When a bilayer of WSSe (S-W-Se from the bottom) in AbA CbC stacking (sites lettered from the bottom, anions in capitals) is calculated with LDA (remark: not checked against measurements), the E_VBM − E_vac (top side) is -4.682 eV and the CBM vs. vacuum (top surface) is -3.559 eV. When Ta/W(110), single adatom at a close-packed step is calculated with transition-state theory on RPBE with r²SCAN+rVV10's prefactor (remark: the same calculation in r2SCAN+rVV10 missed its lab check on barriers), the Γ_hop per path for step descent at 25 °C is 2e-21 s⁻¹, the Γ_hop per path for step descent at 100 °C is 9.2e-15 s⁻¹, the Γ_hop per path for step descent at 250 °C is 3.6e-07 s⁻¹ and the Γ_hop per path for step descent at 400 °C is 0.0058 s⁻¹.